Simulation summary

* SnCs2Sb2 [Ibam]: rev-vdW-DF2 mh* (harmonic average over directions) 0.704 mₑ
* Ga3B2P5 [R3m]: r²SCAN mh* (harmonic average over directions) 0.263 mₑ
* Sr2SbBr [R-3m]: GLLB-SC mh* (harmonic average over directions) 0.625 mₑ
* HfTeCl2 [R3m]: PBEsol+D3(BJ)+SOC mh* (harmonic average over directions) 0.563 mₑ
* InCdPSe [R3m]: DFT-LDA mh* (harmonic average over directions) 0.104 mₑ, polycrystalline shear modulus in the Voigt-Reuss-Hill approximation 24.47 GPa, modulus of elasticity (Hill average) 65.23 GPa, elastic constant C11 103.2 GPa, elastic constant C12 47.04 GPa
* Pb2SSe [C2/m]: DFT-LDA (remark: doubtful: the gap is so narrow that the bands may be inverted) mh* (harmonic average over directions) 0.103 mₑ
* TlTeO3F [P21/m]: r²SCAN+D3(BJ) mh* (harmonic average over directions) 1.197 mₑ, frequency of the highest optical mode at Γ in the computed cell 793.4 cm^-1
* scandium orthovanadate (ScVO4) [P2/c]: GGA-PBEsol mh* (harmonic average over directions) 1.346 mₑ, polycrystalline shear modulus in the Voigt-Reuss-Hill approximation 56.14 GPa, modulus of elasticity (Hill average) 150.8 GPa, Poisson's ratio from the Hill-averaged bulk and shear moduli 0.343, vL (polycrystal) 7.303 km/s
* SnAlO3 [P-31m]: r²SCAN mh* (harmonic average over directions) 0.537 mₑ
* GeBi4STe6 [P-3m1]: r²SCAN+rVV10 mh* (harmonic average over directions) 0.187 mₑ
* TlScZnSSe3 [P1]: GGA-PBEsol mh* (harmonic average over directions) 0.500 mₑ, polycrystalline shear modulus in the Voigt-Reuss-Hill approximation 11.29 GPa, modulus of elasticity (Hill average) 29.79 GPa, Poisson's ratio from the Hill-averaged bulk and shear moduli 0.319, vL (polycrystal) 2.832 km/s
* Ga2AlPAs2 [Cm]: r²SCAN mh* (harmonic average over directions) 0.209 mₑ, polycrystalline shear modulus in the Voigt-Reuss-Hill approximation 49.51 GPa, modulus of elasticity (Hill average) 122.8 GPa, Poisson's ratio from the Hill-averaged bulk and shear moduli 0.240, calculated Vickers hardness (empirical relation) 7.475 GPa
* BiMgSbF12 [P1]: r²SCAN+D3(BJ) (remark: doubtful: two programs disagree under rVV10) mh* (harmonic average over directions) 6.015 mₑ
* Zn3CdAs4P4 [P1]: r²SCAN mh* (harmonic average over directions) 0.242 mₑ, frequency of the highest optical mode at Γ in the computed cell 381.9 cm^-1, ΔH_mix relative to CdAsP (I212121) and ZnAsP (I212121) 5.351 meV atom⁻¹
* LaKFr2I6 [Fm-3m]: r²SCAN (remark: doubtful) mh* (harmonic average over directions) 1.421 mₑ
* Be3MgC8 [Immm]: r²SCAN+rVV10 (remark: doubtful) mh* (harmonic average over directions) 1.935 mₑ